First-principles data

Within r²SCAN+rVV10, the tetragonal SrTiO<sub>3</sub>(001) surface with TiO<sub>2</sub> termination, bare to begin with, plus 5.0 adsorbed HF per nm² (1.21 nm² cell) (remark: a rebuilt layer, which a real surface needn't reach) is found to have a N<sub>broken</sub> (back bonds, per cell) of 12.
Within harmonic transition-state theory on r²SCAN+rVV10//rev-vdW-DF2, the elementary step (CH<sub>3</sub>)<sub>3</sub>CNH<sub>2</sub>* → CH<sub>3</sub>C(CH<sub>2</sub>)(CH<sub>3</sub>)NH<sub>2</sub>* + H* on NH-covered Ru(0001) with 7.9 preadsorbed NH per nm² (1.02 nm² cell) (remark: the same calculation in rev-vdW-DF2 missed its lab check on clean surfaces' barriers; the layer rearranges into a higher form than its reference, and a lower one may exist; may be too fast, as any rise to the separated fragments isn't counted) is found to have a log10 k<sub>f</sub>(200 °C) in s⁻¹ of 5.5, a log10 k<sub>f</sub>(300 °C) in s⁻¹ of 6.7 and a log10 k<sub>f</sub>(400 °C) in s⁻¹ of 7.6.
A Cl atom (bonded to Nb; Cl-Nb 2.36 Å; one of 4 alike) of intact adsorbed NbCl5 on SiO<sub>2</sub>(101) (α-cristobalite, single SiOH: 4.9 nm⁻²) (coverage 0.61 per nm²) was studied in r²SCAN ΔSCF on r²SCAN+rVV10 geometries (remark: not checked against measurements), where its core-level Cl 2p3/2 binding-energy shift relative to Cl bonded to Nb in gaseous NbCl<sub>5</sub>, a mean over 5 such atoms equals -1.16 eV, its Cl 2p3/2 CLS, initial-state component, relative to Cl bonded to Nb in NbCl<sub>5</sub>(g), 5-atom mean equals -0.53 eV and its final-state (screening) contribution to the Cl 2p3/2 binding-energy shift relative to Cl bonded to Nb in gaseous NbCl<sub>5</sub>, averaged over 5 such atoms equals -0.63 eV.
Within rev-vdW-DF2, solid C9H20BN (SMILES [BH3-][N+]12CCCCC1CCCC2) (molecular crystal, space group Pnma, 4 formula units per primitive cell) is found to have a mass density of 1.076 g cm⁻³, a shortest unit-cell edge of 6.065 Å, an intermediate unit cell dimension of 11.654 Å, a greatest of the three unit-cell edge lengths of 13.368 Å and a lowest optic mode frequency at the Brillouin-zone centre of 32 1/cm.
Within optB88-vdW//rev-vdW-DF2, TiCpCl3 adsorbed on Al-terminated Al3Ti(110) precovered with 5.0 C2H5 per nm² (1.4 nm² cell) (remark: the same calculation in rev-vdW-DF2 missed its lab check on clean surfaces) is found to have an E<sub>ad</sub> (negative = bound) of -0.65 eV.
Within rev-vdW-DF2, a cluster of 6 Mg atoms on the clean β-Si<sub>3</sub>N<sub>4</sub>(0001) surface (lowest form found, unreacted with the surface) (remark: the same calculation in r2SCAN+rVV10 missed its lab check; an atom lies within the surface; the intact adatom is only metastable; the surface is metastable, as it has a lower form; the flat form isn't level) is found to have a dissociation energy for loss of one atom as an isolated adatom of -0.73 eV.
The recoil ejection of H from the surface of initially bare Si(100), with buckled dimers (p(2×2)), then modified (added H: 6.8 per nm²) (kick along the outward normal to the H atom, which has 1 H-Si bond to the surface and is outermost, 1.18 nm² cell at 0 K) was studied in r²SCAN molecular dynamics (remark: not checked against measurements), where its outward kinetic energy of the emitted hydrogen atom far from the surface, estimated for a recoil of 3.707 eV equals 0.09 eV and its outward kinetic energy of the emitted hydrogen atom far from the surface, estimated for a recoil of 5.21 eV equals 1.64 eV.
The complex formed by a N substitutional on O and a N substitutional on O (N<sub>O</sub>–N<sub>O</sub>) in ferroelectric orthorhombic HfO<sub>2</sub> (charge -1, spin 1/2, on the O site with 3 Hf at a mean 2.10 Å and the O site with 4 Hf at a mean 2.18 Å, about C1 symmetry, nucleus: N with 4 Hf at 2.08 to 2.17 Å, part of the defect, 2.77 Å from the atom with the most spin) was studied in PBEsol on HSE06 geometries (remark: this charge is never the stable one; the electron may be partly the host's own), where its ¹⁴N isotropic hyperfine coupling constant equals 7.53 MHz, its axial part b of the ¹⁴N hyperfine interaction (A∥ = a<sub>iso</sub> + 2b) equals 4.57 MHz, its C<sub>Q</sub>(¹⁴N) equals 1.35 MHz and its spin density integrated over the atom's Voronoi cell equals 0.093 electrons.
Within HISS, interstitial hydrogen near the interface between Si<sub>3</sub>N<sub>4</sub> and Si(001) (0.4 Å into the amorphous Si3N4 from interface 1, bonded to 1 N at charge +1, bonded to 1 Si at charge -1, Fermi level at the VBM of Si, against H2 molecules) (remark: one site in one model; not checked against measurements) is found to have a defect formation energy E<sub>f</sub> for q = -1 of 1.96 eV.
Substitutional Re (Re<sub>C</sub>) in diamond (C) (net spin 1 μB at charge 0 and 0 μB at charge -1) was studied in r2SCAN (remark: such values missed their lab check), where its spectral width of the emission at T = 0 K (e⁻ capture, initial q = 0) equals 0.13 eV and its emission FWHM at 0 K for hole capture in charge state -1 equals 0.12 eV.
Within r2SCAN, Os hopping between interstitial positions in hexagonal ZrB<sub>2</sub> (P6/mmm, #191) is found to have a local magnetic moment on Os in the transition state of 0 μ_B, a relaxation volume at the saddle point of 31.4 Å3, a shortest Os–B separation in the transition-state geometry of 1.82 Å and a shortest Os–Zr separation in the transition-state geometry of 2.37 Å.
Within binary-encounter-Bethe (BEB) theory on G0W0 levels//ωB97X-D3(BJ), gaseous SnH3(NCO) (name: trihydrido(isocyanato)tin) (remark: not checked against measurements) is found to have an electron-impact TICS at 12 eV of 0.176 Å², an electron-impact TICS at 15 eV of 1.11 Å², an electron-impact TICS at 20 eV of 3.30 Å², an electron-impact TICS at 30 eV of 6.46 Å², an electron-impact TICS at 50 eV of 8.98 Å² and an electron-impact TICS at 70 eV of 9.53 Å².